Computed values

* Co₂Ru₃Os₃Sc₄ (R3̄m), SL with (m, n) = (1, 1): HSE (remark: doubtful: the cells may be in different spin or electronic states, so their differences needn't come from the stated change) density of states within about 0.4 eV of the Fermi level 0.482 states/eV per atom, spin polarisation near the Fermi level -21.46 %, largest spin moment on one atom 1.871 μB